{"formula": "(100) TaRuRhGa surface", "sg": "I-4m2, no. 119", "case": "4.1 Å slab", "xc": "PBEsol", "electronic density of states near the Fermi level (within about 0.2 eV) [states/eV per atom]": 0.867}
{"formula": "(001) Sc₃GeS₂ surface", "sg": "Immm, no. 71", "case": "11.2 Å slab", "xc": "HSE06", "electronic density of states near the Fermi level (within about 0.2 eV) [states/eV per atom]": 0.342}
{"formula": "(11-20) V₄InGaC₂ surface", "sg": "P-6m2, no. 187", "case": "5.9 Å slab", "xc": "r2SCAN+rVV10", "electronic density of states near the Fermi level (within about 0.2 eV) [states/eV per atom]": 0.527}
{"formula": "(110) MgNbZn₂ surface", "sg": "P4/mmm, no. 123", "case": "8.3 Å slab", "xc": "mBEEF", "remark": "doubtful", "electronic density of states near the Fermi level (within about 0.2 eV) [states/eV per atom]": 0.512}
{"formula": "(001) Ni₂SeTe₂ surface", "sg": "P-1, no. 2", "case": "5.0 Å slab", "xc": "r2SCAN", "electronic density of states near the Fermi level (within about 0.2 eV) [states/eV per atom]": 0.875}
{"formula": "(111) Sc₆Sn₂N surface", "sg": "Fm-3m, no. 225", "case": "20.5 Å slab", "xc": "LDA", "electronic density of states near the Fermi level (within about 0.2 eV) [states/eV per atom]": 1.179}
{"formula": "(0001) TaW₂Mo₂ surface", "sg": "R-3m, no. 166", "case": "4.6 Å slab", "xc": "r2SCAN+SOC", "electronic density of states near the Fermi level (within about 0.2 eV) [states/eV per atom]": 1.083}
{"formula": "Ti6Bi2P", "case": "(10-10) film, about 12 Å thick (on the ordered crystal's own axes), with Zr for the outermost Ti", "xc": "LDA", "remark": "doubtful: the average over energy may be far from the value at the Fermi level itself, and can even change the other way", "electronic density of states near the Fermi level (within about 0.2 eV) [states/eV per atom]": 0.822}